Calculated properties

crystal; symmetry; functional; shear modulus [GPa]; elastic modulus (E) [GPa]; Poisson's ratio; crystal density [g/cm3]; bulk modulus [GPa]; universal anisotropy
YNi₁₂B₆; R-3m, #166; r2SCAN; 106; 273; 0.29; 7.61; 214; 0.19